Computed values

With HSEsol, we obtain for CoNi3Mn2 (space group P3m1) (remark: doubtful: the cell isn't fully relaxed) an average volume per atom of 12.7 Å3/atom. With HSE06, we obtain for La3SbBiAs (space group C2/c) (at 1.5 GPa) an average volume per atom of 32.7 Å3/atom.